Simulation summary

We ran harmonic transition-state theory on optB88-vdW//rev-vdW-DF2 on the dissociation of adsorbed BH3 into adsorbed BH2 and H on N(CH3)2-precovered Mo(110) (4.5 N(CH3)2 per nm²) (in-plane cell area 1.12 nm²) (remark: the same calculation in rev-vdW-DF2 missed its lab check on clean surfaces' barriers; the layer rearranges into a higher form than its reference, and a lower one may exist) and found that its log10 k_fwd (s⁻¹) at 200 °C is 11.4, its log10 k_fwd (s⁻¹) at 300 °C is 11.7, its log10 k_fwd (s⁻¹) at 400 °C is 12.0 and its log₁₀(k_−1/s⁻¹), reverse step, per site with θ = 1 for each reacting adsorbate, T = 300 °C is 10.1.
When CO2* dissociation to CO* + O* on the RuAl(110) surface exposing both Al and Ru is calculated with harmonic transition-state theory on optB88-vdW//rev-vdW-DF2 (remark: the same calculation in rev-vdW-DF2 missed its lab check on barriers), the log10 k_fwd (s⁻¹) at 200 °C is 12.3, the log10 k_fwd (s⁻¹) at 300 °C is 12.5, the log10 k_fwd (s⁻¹) at 400 °C is 12.6, the log₁₀(k_−1/s⁻¹), reverse step, per site with θ = 1 for each reacting adsorbate, T = 300 °C is -2.4 and the log10 of the reaction probability per incident gas molecule at 300 °C is 0.0.
When the elementary step CH3CH2I* → C2H5* + I* on the Ru(0001) surface precovered by 1.9 chd nm⁻² (1.59 nm² cell, chd: 1,3-cyclohexadiene) is calculated with harmonic transition-state theory on RPBE//rev-vdW-DF2 (remark: further bonds break past the saddle), the log10 k_fwd (s⁻¹) at 200 °C is 11.6, the log10 k_fwd (s⁻¹) at 300 °C is 11.8, the log10 k_fwd (s⁻¹) at 400 °C is 11.9 and the log₁₀(k_−1/s⁻¹), reverse step, per site with θ = 1 for each reacting adsorbate, T = 300 °C is 1.5.
When the reaction Rh(CH2CHCHCH2)(Cp)* → Rh(CH2CHCHCH2)* + (Cp)* on Rh(111) precovered with 7.6 CO per nm² (1.57 nm² cell) is calculated with harmonic transition-state theory on RPBE//rev-vdW-DF2 (remark: an adsorbate's ring lies on the surface, and has nearly left its metal; may be too fast, as any rise to the separated fragments isn't counted; the reactant is unbound in this method, so this means little), the log10 k_fwd (s⁻¹) at 200 °C is 13.0, the log10 k_fwd (s⁻¹) at 300 °C is 13.1 and the log10 k_fwd (s⁻¹) at 400 °C is 13.1.